Benchmark for bridgmanite (MgSiO3) (Pnma)

Bulk modulus: calculated: SG4 244.3 GPa; rigid-ion Morse (force field) 241 GPa; r2SCAN meta-GGA 257 GPa; r2SCAN+U 257 GPa; DFT (PBEsol) 243.6 GPa; MACE-MPA-0 (machine-learned potential) 235.6 GPa | lab: 254 GPa (orthorhombic perovskite)